| Crystal | Space group | System | Theory | Remark | m_spin(Sm) [Bohr magnetons] | experimental value |
|---|---|---|---|---|---|---|
| rhombohedral Sm | - | - | HSE06 hybrid DFT | 4f moments left out | 0.28 | ordered moment 0.1 μB (rhombohedral, for Sm) |
| rock-salt SmS | Fm-3m | 4f states included as valence states | DFT-LDA | - | 5.54 | - |